DFT results

rev-vdW-DF2 predicts that splitting of adsorbed cyclo[CH(SiCl)CHCHCHCH] into adsorbed Cp and adsorbed SiCl on the Si-terminated (110) facet of Mo5Si3 has a Si-C distance in the transition state (breaking bond) of 2.76 Å, a magnitude of the transition state's imaginary frequency (rigid slab) of 136 cm-1, a net Bader charge on the adsorbate in the transition state of -1.11 e and a zero-point correction to the forward barrier of -0.05 eV.

DFT (r2SCAN) gives a Ga atom (bonded to 4 O; 3.71 Å from the defect) at interstitial H (charge -1; as H on metal; nearest metals In at 1.9 Å, In at 2.0 Å, Ga at 3.2 Å, Ga at 3.2 Å and In at 3.5 Å) in amorphous indium gallium oxide with an atomic In:Ga ratio of 1:2 (remark: such values missed their lab check; a learned potential made the glass; usually not the lowest form at this charge; includes a lasting rearrangement of the glass) a quadrupole coupling C_Q of ⁷¹Ga of 22.6 MHz and a field-gradient asymmetry η of 0.81.

r2SCAN+rVV10 predicts that polar orthorhombic (Pca21) Hf0.5Zr0.5O2 with Al on 3.12% of the cation sites, Gd on 3.12% of the cation sites and compensating vacancies on 1.56% of the O sites (stress-free, one quasi-random Hf15Zr15AlGdO63 cell) (remark: not checked against measurements) has a Hill bulk modulus of 207 GPa and a Hill shear modulus of 103 GPa.

DFT (PBEsol) predicts that the band of the antisymmetric Si-H stretch of SiH3 bonded to Si (4 modes per cell) at the reacting site after the step Si2H6(g) → SiH3* + SiH3* (at two neighbouring top atoms (bare Si and bare Si)) on otherwise H-saturated Si(111) surface (1.2 nm² cell) (remark: the product may have lower forms) has a mean length of the stretching bonds of 1.500 Å.

RPBE//r2SCAN+rVV10 gives NH2/H-terminated GaN(10-10) (NH2 on every top Ga, H on every top N) with 6.1 HF nm⁻² adsorbed (0.99 nm² cell) a shift of the vacuum level from the unmodified surface (against the potential deep in the slab) of 0.26 eV.

rev-vdW-DF2 gives (CH3)2NNH2 adsorbed on Ru(0001) precovered with 1,5-cyclooctadiene at 1.3 molecules per nm² (1.59 nm² cell, cod: 1,5-cyclooctadiene) (remark: this method missed its lab check on clean surfaces) an adsorption energy (negative if bound) of -1.42 eV.

rev-vdW-DF2 predicts that gaseous Cr(C10H10)(CO)3 (C10H10 has SMILES CC1=Cc2ccccc2C1) (from the crystal with space group P212121, 4 formula units per primitive cell) has a dipole moment of 6.64 D, a lowest harmonic wavenumber of 24 cm-1 and a mean Cr-C bond length of 2.090 Å.

RPBE gives Sc replacing Cu at the Σ5 [001](210) symmetrical tilt boundary of fcc Cu (one Sc atom per 0.14 nm² of boundary, pulled along its normal at 0 K with the lateral lattice held, 30-site bicrystal 3.6 Å across at its narrowest with boundaries 12 Å apart, strain counted from the clean bicrystal's length, tension positive) a normal stress (at 0% strain) of -2.0 GPa, a normal stress (at 3% strain) of 2.8 GPa, a normal stress (at 6% strain) of 6.8 GPa and a normal stress (at 9% strain) of 8.5 GPa.

r2SCAN ΔSCF on r2SCAN+rVV10 geometries gives a C atom (bonded to 2 H and 2 C) of intact adsorbed Si(nPr)(OMe)3 on bare TiN(100) (coverage 0.56 per nm²) (remark: its lab check passed, but had no case like this; the hole is probably overscreened in this small cell) a core-level C 1s binding energy (from the Fermi level, calibrated to one measured line) of 286.15 eV.

rev-vdW-DF2 gives a 4-atom Mn cluster on monolayer MoS2 (lowest form found, unreacted with the surface) (remark: the same calculation in r2SCAN+rVV10 missed its lab check; rests on an intact structure that is metastable against reacting with the surface; its magnetic state differs between methods) a binding energy per atom against isolated adatoms (positive if bound) of 0.88 eV and an energy to detach one atom as an isolated adatom of 1.52 eV.

r2SCAN+rVV10 gives a free-standing ZrO2 slab (parent phase: antipolar orthorhombic Pbca, orientation: (001), cation layers: 6) (indexed on a 10.1 × 5.3 × 5.1 Å cell, bare, doped with 2 Y for Zr and 1 O vacancy per 53 Å² cell, dopants in the outermost cation layer) (remark: not checked against measurements; includes a lasting rearrangement of the host) a solution energy (taking up bixbyite Y2O3 and giving off monoclinic ZrO2) of -0.261 eV per Y and a change on doping in the vacuum-level step (face near the dopants minus far face) of -0.03 eV.

hybrid DFT (HSE06) predicts that N replacing O neighboring N replacing O in zircon-type HfSiO4 (charge -1, spin 1/2, about C1 symmetry, nucleus: N with 1 Si at 1.65 Å and 2 Hf at 2.03 to 2.19 Å, part of the defect, 2.74 Å from the atom with the most spin) (remark: this charge is never the stable one) has a principal ¹⁴N hyperfine value (smallest in size) of 3.92 MHz, a principal ¹⁴N hyperfine value (middle in size) of 4.32 MHz, a principal ¹⁴N hyperfine value (largest in size) of 27.1 MHz and a core-polarization part of the isotropic ¹⁴N hyperfine coupling of -7.54 MHz.